Computed values

Compound; Symmetry; Case; Method; Lattice constant a [Å]; Lattice constant b [Å]; Lattice constant c [Å]; Mean distance from the doped site to its 2 nearest neighbours [Å]; Change in volume per atom [%]
Ga3AuCa4; Pmm2; substitutional silver on the gold site, 1 out of 4; r²SCAN; 4.140; 4.418; 11.34; 2.657; 0.384